Computed values

A Zn atom (bonded to 4 O; 3.87 Å from the defect) at an O vacancy holding one H (charge -1; as H on metal; the missing O was bonded to 1 In and 2 Ga; nearest metals Ga at 1.5 Å, Zn at 1.6 Å, Zn at 2.3 Å, Ga at 2.5 Å and Ga at 3.0 Å) in amorphous InGaZnO4 was studied in DFT-r2SCAN (remark: not checked against measurements; a learned potential made the glass; metals trap two of the electrons, and in HSE06 such forms are almost never as stable as charge +1; without the cell's charged background, about 0.2 eV higher per unit of positive charge; with the core hole its sign may differ), where its initial-state contribution to the Zn 1s binding energy shift from the average over Zn atoms in the defect-free film equals 0.14 eV and its initial-state ΔBE(Zn 1s) vs. the same atom without the defect equals 0.05 eV.